First-principles data

## (111) cubic intermetallic PdCd3 surface (space group Pm-3m), 9.6 Å thin film
PBE results
remark: doubtful
DOS within ~0.2 eV of EF: 0.507 states/eV per atom